Computed values

HSE06 on r2SCAN geometries predicts that an O atom (neighbours Zn at 1.88 Å (which has 3 O), Zn at 1.93 Å (4 O), In at 2.01 Å (4 O); 3.39 Å from the defect) at an O vacancy (charge +2; the missing O was bonded to 2 In and 1 Zn; nearest metals Zn at 2.8 Å, In at 2.9 Å, Zn at 3.2 Å, In at 3.3 Å and Ga at 3.6 Å) in low-density non-crystalline InGaZnO4 (mass density 5.53 g/cm³) (remark: such values missed their lab check; a learned potential made the glass; the sign means little, as η is near 1) has a NQCC C_Q for ¹⁷O of 3.91 MHz and a quadrupole asymmetry parameter η of 1.